| formula | space group | system | functional | remark | result |
|---|---|---|---|---|---|
| PbGe2C | No. 156 | - | DFT-LDA | - | DOS within ~0.2 eV of E_F 0.458 states/eV per atom; Fermi-surface average of v_F 5.581 10⁵ m/s |
| Ta | Im-3m | +2.4% uniaxial strain along [110], other dimensions held | DFT (PBE) | - | DOS within ~0.2 eV of E_F 1.396 states/eV per atom; Fermi-surface average of v_F 5.657 10⁵ m/s; E(ε) − E(0) 9.108 meV/atom; uniaxial stress (tension positive) 6.495 GPa |
| ordered Hf0.5Ti0.5Si2 | No. 38 | under uniaxial strain of +0.75% in the [100] direction | LDA (VWN) | - | DOS within ~0.2 eV of E_F 0.240 states/eV per atom |
| Zr3Sn | Fm-3m | +3% uniaxial strain along [111] | DFT (PBEsol) | - | DOS within ~0.2 eV of E_F 1.472 states/eV per atom; Fermi-surface average of v_F 2.166 10⁵ m/s; E(ε) − E(0) 7.884 meV/atom; uniaxial stress (tension positive) 3.837 GPa |
| HfVSe4 | No. 65 | under uniaxial strain of +2% in the [100] direction | DFT (PBEsol) | - | DOS within ~0.2 eV of E_F 0.640 states/eV per atom; spin polarization P close to the Fermi level 81.65 %; maximum local spin moment 1.106 μB; E(ε) − E(0) 3.098 meV/atom; uniaxial stress (tension positive) 1.986 GPa |
| SnMoS4 | P2/m | on the lattice of SnMoSe4 | DFT-LDA | doubtful | DOS within ~0.2 eV of E_F 0.392 states/eV per atom |
| AlNi | No. 156 | - | DFT (PBEsol) | - | DOS within ~0.2 eV of E_F 0.596 states/eV per atom |
| ordered AgTa0.5Nb0.5S3 | No. 83 | pressurized to 6 GPa | DFT (PBE) | - | DOS within ~0.2 eV of E_F 0.216 states/eV per atom |